Crystal	Space group	System	Functional	Remark	Result
zirconium germanide (ZrGe)	Cmcm	non-spin-polarized	r2SCAN	-	density 7.25 g/cm³; cohesive energy 5.65 eV/atom; states at Fermi level 0.293 per eV per atom
cobalt tin tungsten oxide (CoSnWO₆)	Pbcn	-	r2SCAN+U+rVV10	-	formation energy -1.96 eV per atom
BaCsF₂₂H₆NSi₂	P1	-	r2SCAN	-	calculated band gap 4.62 eV
Br₆Cl₆Cr₃Cs₃GeRb	R3̄m	-	r2SCAN+rVV10	-	calculated band gap 0.00 eV
Sr2Mg3O5	Pmmn	-	r2SCAN	-	volume 13.0 Å³ per atom
MgCr2Si2	I4/mmm	-	r2SCAN	-	net magnetic moment 0.00 μB per atom
calcium magnesium germanide (CaMgGe₂)	Pnma	-	PET-MAD, harmonic, on a structure that the potential relaxed and DFT didn't	-	lowest optical phonon at Γ (negative if imaginary) by a learned potential 43 cm⁻¹; highest phonon at Γ without the LO shift by a learned potential 294 cm⁻¹; lowest phonon among the waves that double the cell (negative if imaginary) by a learned potential 30 cm⁻¹; most imaginary phonon (negative, or 0 if there is none) by a learned potential 0 cm⁻¹; top of the phonon spectrum by a learned potential 298 cm⁻¹; mean phonon frequency by a learned potential 163 cm⁻¹
Ge₂O₅Pd₃	P321	-	r2SCAN	-	net magnetic moment 0.00 μB per atom
Hf-Ni compound HfNi₃	P6₃/mmc	-	r2SCAN	-	density 11.70 g/cm³; energy above competing phases 11 meV/atom; cohesive energy 5.57 eV/atom; states at Fermi level 0.27 per eV per atom
As₂GeSr₅	Cmcm	-	r2SCAN	-	volume 32.7 Å³ per atom
TiMo6Se8	R-3	-	r2SCAN	-	largest atomic moment 1.36 μB; magnetisation 0.00 T; size of the spin polarisation at Fermi level 0.00 %; lead of parallel spins over the best other order -23 meV per magnetic atom
zinc platinum sulfide (ZnPtS₂)	P2/m	non-spin-polarized	r2SCAN+rVV10	-	formation energy -0.68 eV per atom
zirconium tin oxide (Zr₂SnO₅)	P4/mmm	-	r2SCAN+rVV10	-	net magnetic moment 0.00 μB per atom
As₂SeZn₄	C2	-	r2SCAN+rVV10	-	calculated least direct gap 0.55 eV
Sr-Co-Pd compound SrCoPd	P2₁/m	-	r2SCAN	the magnetic order is undecided	largest atomic moment 2.00 μB; magnetisation 0.32 T; size of the spin polarisation at Fermi level 44 %; lead of parallel spins over the best other order 0.0 meV per magnetic atom
V4SbTe3	P63/mmc	(20-21) surface	r2SCAN+rVV10	-	surface energy 0.89 J/m²
aluminum tantalum nitride (AlTa₃N₆)	P2₁/m	-	r2SCAN	-	density 11.08 g/cm³; energy above competing phases 258 meV/atom; cohesive energy 6.71 eV/atom; states at Fermi level 0.05 per eV per atom
Mn2Rh2Al	I4/mmm	-	r2SCAN	-	formation energy -0.69 eV per atom
NaAg2F6	C2/c	-	r2SCAN	-	density 4.62 g/cm³; energy above competing phases 65 meV/atom; cohesive energy 2.98 eV/atom
AsFe₂Lu₃Si₂	Cmcm	-	r2SCAN	-	net magnetic moment 0.00 μB per atom
Ba-Sr-Pb-Sn compound Ba₂SrPb₂Sn₄	P3̄m1	-	r2SCAN+rVV10	-	volume 35.0 Å³ per atom
copper ruthenium telluride (Cu₂RuTe₃)	C2/m	-	r2SCAN+rVV10	-	calculated band gap 0.00 eV
BaNi2TiO6	P-1	-	r2SCAN+U	the magnetic order is undecided	largest atomic moment 1.55 μB; magnetisation 0.21 T; size of the spin polarisation at Fermi level 100 %; lead of parallel spins over the best other order 0.0 meV per magnetic atom
chromium gallium germanide (Cr₆GaGe)	Pm3̄	-	r2SCAN	-	bulk modulus 84 GPa
zirconium vanadium oxide (ZrV₂O₅)	Cc	-	r2SCAN+U	-	formation energy -2.98 eV per atom
NiAl2O5	P-1	-	r2SCAN+U	-	volume 9.4 Å³ per atom
cattierite (CoS₂)	-	(2 0 1) facet	r2SCAN+rVV10	-	work function 5.18 eV
Ag₂GeHgTe₄	I4̄	-	r2SCAN+rVV10	-	shear modulus 14 GPa; Young's modulus 37 GPa
Mg2HgZnTe4	I-4	(110) surface	r2SCAN+rVV10	-	surface energy 0.40 J/m²
yttrium rhodium osmium sulfide (YRhOsS₅)	Pca2₁	-	r2SCAN+rVV10	-	formation energy -0.98 eV per atom
CaCuSb	P63/mmc	-	r2SCAN	-	shear modulus 39 GPa; Young's modulus 96 GPa
ordered Hg₀.₄Zn₀.₆Te	P4̄m2	-	r2SCAN+rVV10	-	volume 30.6 Å³ per atom